Computed values

r2SCAN+rVV10 predicts that LuMg(100) on top of ThRh3(100) has a work of separation (WoS) of 5.13 J/m², a minimum interfacial distance of 2.51 Å and a V_CPD of -1.67 eV.
r2SCAN+rVV10 gives hexagonal BN(0001) on top of TaC(100) (remark: this method missed its lab check) an out-of-plane static εr of the film of 3.27.